Compound	Symmetry	Case	Functional	Remark	Result
clean (111) facet of Cu	-	inhibitor layer of diethyl sulfide (bound by Et2S → C4H9S* + ½ H2), cell footprint 1.48 nm²	rev-vdW-DF2//r2SCAN+rVV10	r2SCAN+rVV10 missed its lab check on layers' densities and losses	ΔE per molecule added, θ = 0 → 0.7 nm⁻² -0.05 eV; ΔE per molecule added, θ = 0.7 → 1.3 nm⁻² -0.08 eV; ΔE per molecule added, θ = 1.3 → 2 nm⁻² 0.00 eV
3-atom Ru nucleus on a Pt(111) substrate	-	energetically preferred 3D or upright adsorption geometry	r2SCAN+rVV10	the heaped form may be barely stable, or a saddle	shortest Ru-Ru distance in the cluster 2.25 Å; min. distance to a surface platinum atom 2.44 Å; overall charge state of the cluster from Bader charge analysis 0.85 e; net Hirshfeld spin moment of the cluster 1.3 μB; cluster adhesion energy referenced to the unrelaxed gas-phase cluster in its supported shape (positive means bound) 7.98 eV
monoclinic Al₈Mo₃	C2/m	0.2 at% Mo above stoichiometry, axes chosen so that β = 101°	RPBE + dilute-defect thermodynamics	the same calculation in r2SCAN missed its lab check on diffusion in compounds; a lower path may exist	effective diffusion activation energy, Mo vacancy mechanism, c direction, 300 °C, including vacancy formation and migration 6.82 eV; Q_eff ∥ c (300 °C, Al antisite-vacancy pair, formation + migration) 11.07 eV; Q_eff ∥ c (300 °C, Mo antisite-vacancy pair, formation + migration) 2.63 eV; total effective activation energy along c for diffusion by vacancy pairs (divacancies) at 300 °C, formation plus migration 6.99 eV; Q_eff (Mo interstitial, ∥ c, 300 °C), formation plus migration 4.68 eV
hydroxylated monoclinic HfO2(001), with 7.6 bridging OH per nm², after replacing 3.8 OH per nm² by Cl	-	reaction OH(surface) + HCl(g) → Cl(surface) + H2O(g), 1.05 nm² cell	r2SCAN+rVV10	not checked against measurements	mean ΔE_rxn from zero up to this coverage 0.02 eV; mean energy of reaction for raising the coverage from 1.9 per nm² to this value 0.03 eV
uncovered (111) face of rhodium	-	C atom (in C6H18HfN3; bonded to 3 H and N; C-N 1.47 Å; one of 5 alike) of the adsorbed product of the step Hf(NMe2)4 → Hf(NMe2)3* + NMe2*, 1.01 nm⁻² coverage	RPBE ΔSCF on r2SCAN+rVV10 geometries	not checked against measurements; the product may have lower forms	BE(C 1s) + Φ(adsorbate-free surface) − BE(C 1s, C bonded to 3 H and N in Hf(NMe2)4 gas) -0.62 eV
stack of amorphous HfO2 and amorphous SiO2 between TiN(001) electrodes with 1.7 more O per nm²	-	interface 2 (with the amorphous SiO2)	r²SCAN	one small model of the interface; the same calculation in HSE06 failed its lab check	n-type Schottky barrier height (metal Fermi level to oxide CBM) 2.80 eV
polar orthorhombic (Pca21) ZrO2 with Sn on 18.8% of the cation sites	-	stress-free, one quasi-random Zr26Sn6O64 cell, uniform polarization reversal with oxygen crossing the cation planes, through Pbcm	PBEsol	not checked against measurements	ΔE_sw (switching barrier) 134.7 meV per formula unit; energy of the switched state relative to the initial state, with the dopant sites unchanged 1.6 meV per formula unit; P_s = ΔP/2 along the c axis 73.9 μC/cm2
cubic Al₃Sc	Pm3̄m	palladium diffusion by exchange with a vacancy, occupying the Al lattice site, associated with a missing Al atom	optB86b-vdW on r2SCAN geometries	not checked against measurements; activation energies built on it missed their lab check	migration barrier in all three dimensions 1.30 eV; maximum saddle-point energy of the dopant-moving jumps, with the lowest dopant–vacancy pair as zero 1.30 eV
Ge	-	silicon interstitial defect	HSE06	a charge may not be stable; a lower state may be missing; this method missed its lab check	q_max (stable charge states) 2 e; lowest stable net charge 0.00 e
alpha-quartz SiO2	P3221	C on O's site next to Ga on Si's site, charge -1, C1 symmetry	RPBE at r2SCAN's lattice	-	C-Si bond distance at the defect site 1.781 Å
amorphous In-Ga-Zn oxide (In:Ga:Zn = 1:1:2)	-	O atom (bonded to 1 In, 1 Ga and 2 Zn; 3.71 Å from the defect) at interstitial H (charge -1; as H on metal; nearest metals Zn at 1.7 Å, Zn at 1.7 Å, Zn at 2.7 Å, In at 2.9 Å and Zn at 3.0 Å)	LAK on r2SCAN geometries	such values missed their lab check; a learned potential made the glass; usually not the lowest form at this charge	¹⁷O quadrupole coupling constant (C_Q) -2.13 MHz
gaseous VO(NH2)3	-	name: triamidooxovanadium	ωB97X-D3(BJ)	-	V–O distance 1.555 Å; vanadium–nitrogen distance (centre to ligand) 1.841 Å; θ_N-V-N 110 degrees; N–V–O valence angle 109 degrees
gaseous TaCl4(NMe2)	-	name: tetrachloro(dimethylamido)tantalum	ωB97M-V//ωB97X-D3(BJ)	not checked against measurements	vertical ionisation energy (VIE) 9.75 eV; ionization energy (adiabatic) 8.55 eV; EA_v 1.84 eV; electron affinity (adiabatic) 2.13 eV; anion vertical detachment energy 2.51 eV
amorphous indium gallium zinc oxide with an atomic ratio of In:Ga:Zn = 1:3:6	-	Zn atom (bonded to 4 O; 2.52 Å from the defect) at interstitial H (charge +1; as a hydroxyl; nearest metals Zn at 2.5 Å, In at 2.5 Å, Zn at 2.8 Å, In at 2.8 Å and Zn at 2.8 Å)	LAK on r2SCAN geometries	such values missed their lab check; a learned potential made the glass; the sign means little, as η is near 1	C_Q (e²qQ/h) of ⁶⁷Zn 27.9 MHz
bare (101̄0) surface of wurtzite ZnO	-	ligand transfer O* + COF2 → O-COF* + F*, which hands F to a top Zn atom (originally bonded to 3 O), simulation cell with a 1.34 nm² cross-section parallel to the surface	r2SCAN+rVV10	-	F-Zn distance of the newly formed bond in the product 1.91 Å; C-O distance of the newly formed bond in the product 1.29 Å
aqueous Ge(OH)₃-H + OH⁻ reaction (Ge-H bond broken)	-	3 additional explicit water molecules, 1 M etchant, associative mechanism	LC-ωPBE-D3(BJ)/SMD//B3LYP-D4	this method missed its lab check; the change with temperature is unreliable; ωB97M-V's barriers for Ge and SiGe are far above those from measured etch rates	per-bond log10 TST rate (rate in s⁻¹) for 1 M etchant at T = 80 °C -3.5
reaction Ir(MeCp)(cod)* → Ir(cyclo[CCH2CH2CHCHCH2CH2CH])(MeCp)* + H* on Ir(111) precovered with 5.6 NH per nm²	-	1.61 nm² cell, cod: 1,5-cyclooctadiene	RPBE//rev-vdW-DF2	the layer has a lower arrangement that the search missed; the search may have missed a lower arrangement of the layer; the reactant is unbound in this method, so this means little	barrier height from the adsorbed reactant to the transition state 1.77 eV
β-Si3N4	P63/m	Ge on Si's site next to a vacancy of Si, charge -1, spin 1/2, about C1 symmetry, nucleus: Si with 4 N at 1.69 to 1.75 Å, 1.69 Å from the atom with the most spin	HSE06	the isotropic part lacks core polarization	isotropic part of the ²⁹Si hyperfine tensor 27.4 MHz; b(²⁹Si) (A∥ = a + 2b) -1.58 MHz
gaseous PdO(OH)	-	name: hydroxooxopalladium	ωB97M-V//ωB97X-D3(BJ)	spin-contaminated	proportion of O 2p character in the vertically ionised molecular orbital 82 %; proportion of Pd 4d character in the vertically ionised molecular orbital 17 %; RMS radius of the orbital vacated by vertical ionization 1.2 Å
aqueous-phase deprotonation [Al(OH)(H₂O)₅]²⁺ → [Al(OH)₂(H₂O)₃]⁺ + H⁺ + H₂O	-	-	ωB97M-V/SMD//B3LYP-D4 with no outer waters and a literature proton hydration energy	this method missed its lab check; the method's mean absolute error on like measurements is 4.1 log units	pKa (25 °C) -0.9; ΔG°_rxn(25 °C) -5.3 kJ/mol
CoSi2	Fm-3m	free-standing 1.32 nm diameter [110] nanowire, 41 atoms per repeat, as Co14Si27	PBEsol on rescaled r2SCAN geometries	functionals differ widely on its moments; its moments gain little, and may vanish with more k-points	largest atomic moment, m_max 0.00 μB
Ga-Gd co-doped wurtzite AlN with 8.33% Ga and 8.33% Gd on the cation sites	-	cell and ions relaxed to zero stress, single Al₄₀Ga₄Gd₄N₄₈ SQS cell	r2SCAN+rVV10	-	longitudinal bulk acoustic wave velocity along the c axis, open circuit 9.32 km/s
hydrogen at the coincidence-lattice interface between the (001) faces of Mo and TiN	-	ground-state interstitial site, one solute per 0.79 nm² of interface, 8:9 surface-cell match, rotation angle 45°, TiN under -0.7% and -0.7% in-plane strain	r²SCAN	not checked against measurements; an idealized interface, with no sites tried inside the TiN	energy change on moving the solute from an interstitial site in bulk Mo to the segregation site -0.74 eV
clean (110) facet of W	-	reaction SiH2(NEt2)2 → SiH2(NEt2)* + NEt2* (SiH2(NEt2)2 = bis(diethylamino)silane), cell footprint 1.13 nm²	r2SCAN+rVV10	crowded by its periodic images	Si–N separation at the saddle point for the bond that breaks 2.49 Å; lower bound on the imaginary frequency of the transition state 154 cm-1